Compound	Symmetry	Case	Functional	Result
antimony(III) telluride	#166	-0.5% (0001) biaxial strain	r2SCAN+rVV10	elastic strain energy 0.420 meV atom⁻¹; avg. in-plane stress (+ = tension) -0.384 GPa
AlGaIn2O6	#146	-	DFT-PBEsol	formation enthalpy -2.01 eV/atom